Calculated properties

Crystal, Space group, System, Theory, Remark, Result
2H-WSe2, "P6_3/mmc, #194", iron interstitial defect (Fe(i)), HSE06, -, "closest iron–selenium distance, charge state +2 2.33 angstrom; closest iron–selenium distance, charge state +1 2.29 angstrom; closest iron–selenium distance, charge state 0 2.30 angstrom"
Fe on Mo's site in free-standing monolayer 2H-MoSe2, -, -, HSE06, "such sites, shapes and spins missed their lab check", "nearest-neighbor distance of the Fe atom (to Se) in the +2 charge state 2.45 angstrom; Fe Bader charge, charge state +2 0.75 e; nearest-neighbor distance of the Fe atom (to Se) in the +1 charge state 2.46 angstrom; Fe Bader charge, charge state +1 0.90 e; nearest-neighbor distance of the Fe atom (to Se) in the -1 charge state 2.55 angstrom; Fe Bader charge, charge state -1 1.05 e"
zinc-blende ZnSe, F-43m, Fe on Zn's site, r2SCAN, -, "closest iron–selenium distance, charge state +1 2.42 angstrom; off-center displacement of Fe (charge state +1) 0.02 angstrom; closest iron–selenium distance, charge state 0 2.46 angstrom; off-center displacement of Fe (charge state 0) 0.03 angstrom; closest iron–selenium distance, charge state -1 2.43 angstrom; off-center displacement of Fe (charge state -1) 0.02 angstrom"
cristobalite-like GeSe2, "I-42d, #122", iron substituting for germanium (FeGe), HSE06, -, "closest iron–selenium distance, charge state 0 2.35 angstrom; off-center displacement of Fe (charge state 0) 0.03 angstrom; closest iron–selenium distance, charge state -1 2.39 angstrom; off-center displacement of Fe (charge state -1) 0.01 angstrom; closest iron–selenium distance, charge state -2 2.44 angstrom; off-center displacement of Fe (charge state -2) 0.01 angstrom"